Simulation summary

polar orthorhombic (Pca21) HfO2 ((011) film at -2% biaxial strain, single domain, axis 1 the long one and 3 along the polarization as counted from fluorite) was studied in DFT-r2SCAN (remark: not checked against measurements), where its clamped-film piezoelectric coefficient d33,f along the film normal equals -0.39 pm/V.